Simulation summary

K2Ni3Se4 in Fmmm
functional: HSE06
calculated direct band gap: 1.90 eV
calculated band gap with SOC: 1.61 eV

Ni3AuC in Pm-3m
functional: r2SCAN
Drude plasma energy ħΩ_p: 3.47 eV
Fermi velocity v_F (rms): 3.26 ×10⁵ m/s
ρ·λ: 14.4 ×10⁻¹⁶ Ω m²
current spin polarization: 41 %

BaCu2Sb2Se6 in P-1
functional: r2SCAN+rVV10
electron effective mass m*: 0.36 mₑ

half-Heusler GdPtSb
functional: r2SCAN
maximum spin moment within an atomic sphere: 7.04 Bohr magnetons

Sr2Au2In in P4/mbm
functional: r2SCAN
interband part of Im ε(ω) at a photon energy of 0.5 eV: 51
interband part of Im ε(ω) at a photon energy of 0.75 eV: 30
interband part of Im ε(ω) at a photon energy of 1 eV: 23
interband part of Im ε(ω) at a photon energy of 1.25 eV: 16
interband part of Im ε(ω) at a photon energy of 1.5 eV: 11
interband part of Im ε(ω) at a photon energy of 2 eV: 13

Ba2PbB6O12 in R-3
functional: r2SCAN
EFG V_zz (Ba): 10.2 ×10²¹ V/m²
Ba quadrupolar asymmetry parameter η_Q: 0.00
magnitude of e²qQ/h at the Ba site: 58.5 MHz
max. NQR freq. (Ba): 29.2 MHz
EFG V_zz (Pb): -14.2 ×10²¹ V/m²
Pb quadrupolar asymmetry parameter η_Q: 0.00

PtSeCl in P42/mmc
functional: r2SCAN
ρ × λ (worst axis): 223 ×10⁻¹⁶ Ω m²

ScNb3In2C2 in P3m1
functional: r2SCAN
ρ × λ (worst axis): 158 ×10⁻¹⁶ Ω m²